First-principles data

Within optB88-vdW//r2SCAN+rVV10, the reaction RuCp2 → C10H9Ru* + H* (by C-H scission; RuCp2 = bis(cyclopentadienyl)ruthenium) at a full inhibitor layer of 3-hexyne (bound by hexyne → C6H9* + ½ H2; 2.7 per nm²), less one molecule per cell, on Cu(111) (clean surface) (slab cell with a surface area of 1.48 nm²) (remark: not checked against measurements; an unconfirmed saddle; the inhibitors move aside, over an unknown barrier) is found to have a ΔE‡ relative to the separated reactants of 0.55 eV, an activation energy E_a referenced to the adsorbed state of 1.54 eV and a ΔE_TS = E_TS(with inhibitor) − E_TS(without inhibitor), best site on each surface of 0.14 eV.
A Si atom (in C4H12NSi; bonded to 2 H and N, and to O of the surface) of reacted SiH3(NEt2) (split into C4H12NSi (on Al and O) and H (on Al)) on clean α-Al₂O₃(0001) (coverage 0.73 × 10¹⁴ cm⁻²) was studied in r2SCAN on r2SCAN+rVV10 geometries (remark: other products may be lower), where its Bader charge on Si in the ground state equals 2.85 e, its final-state Bader charge of Si, including the core-hole charge equals 2.33 e and its change in adsorbate Bader electron population from the ground state to the core-hole state (overestimates electron transfer) equals 0.36.
substitutional Gd_Hf defect at the (010) 180° domain wall of Pca2_1 HfO₂ (with the tetragonal pattern reversed and the polar layers in register, which is locally Pbca, charge -1, defect at (0, 0, 0) of the non-polar parent's cell, one defect per 53 Å² of wall, wall moving with oxygen staying in its cation tetrahedron) was studied in HSE06 on r2SCAN+rVV10 geometries (remark: not checked against measurements), where its domain-wall motion barrier without the defect, for the same wall area equals 1.934 eV.
Within r2SCAN+rVV10, ZrO₂ in the polar orthorhombic Pca2_1 structure with Ce replacing 12.5% of the cations, the dopants filling adjacent (001) cation planes of the polar phase in turn (Zr₂₈Ce₄O₆₄ simulation cell under stress-free conditions, homogeneous 180° switching through the Pbcm structure with oxygen crossing the metal-atom planes) is found to have a mean distance moved by the anions relative to the cations of 0.763 Å and an anion effective charge Z_eff averaged over its displacement of -2.03 e.
SiF2 adsorbed on α-quartz SiO2(0001) with 9.7 geminal silanols per nm² (coverage 0.70 per nm², intact) was studied in r2SCAN+rVV10, where its adsorbate net charge from Bader analysis equals -0.01 e and its adsorption-induced vacuum level shift equals 0.34 eV.
Within ωB97X-D3(BJ), gaseous AlMe3(SMe2) (name: (dimethyl sulfide)trimethylaluminium) is found to have a center–ligand internuclear distance R(Al–C) of 1.973 Å, an Al-S internuclear distance of 2.469 Å, a narrowest C–Al–C angle of 117 degrees, a largest C–Al–C bond angle of 119 degrees, a minimum C-Al-S angle of 98 degrees and a largest carbon–aluminum–sulfur bond angle of 102 degrees.
WF adsorbed on W(110) was studied in rev-vdW-DF2 (remark: this method missed its lab check), where its ΔE_f (vs. W(s), HF(g), H₂(g)) equals -0.52 eV.
Within ωB97X-D3(BJ), gaseous YH2(NH2)⁺ (doublet, rearranged, cation of: amidodihydridoyttrium) is found to have an Y-H distance (min.) of 1.908 Å and an Y-N internuclear distance of 2.402 Å.